First-principles data

r2SCAN predicts that cubic intermetallic LiPtIn2 in Fm-3m has a bulk modulus of 101 GPa.
HSE06 predicts that monoclinic CuGaI2Br2 in C2 has a calculated band gap of 3.11 eV.
r2SCAN+rVV10 gives triclinic C15H13N3OS2 in P-1 a mean electron mass of 3.90 m_e.
r2SCAN+rVV10 gives triclinic C7H13InO2 in P-1 an energy of formation of -0.29 eV/atom.
r2SCAN gives tetragonal ordered Zr1.5Ti0.5Cu in P4/mmm a states at the Fermi level of 0.99 per eV per atom.
r2SCAN + SOC gives monoclinic SrCdP2O7 in P2_1/c a valence spin splitting of 0.00 meV, a valence spin splitting coefficient α of 0.00 eV Å, a conduction spin splitting of 0.00 meV and a conduction spin splitting coefficient α of 0.00 eV Å.
r2SCAN gives monoclinic lithium manganese indium sulfide Li2MnInS4 in P2/m a mean Bader charge (Li) of 0.90 e, a mean Bader charge (Mn) of 1.37 e, a mean Bader charge (In) of 1.47 e and a mean Bader charge (S) of -1.16 e.
r2SCAN+rVV10 gives cubic cesium protactinium uranium sulfide Cs2PaUS6 in Fm-3m a distance to the next valence band of its spin of 0.00 eV.